Calculated properties

When Fe2Pt3Mn [C2/m] is calculated with PET-OMat-S (machine-learned potential) (remark: not the ground state; without LO-TO splitting), the top optical phonon is 227 cm⁻¹.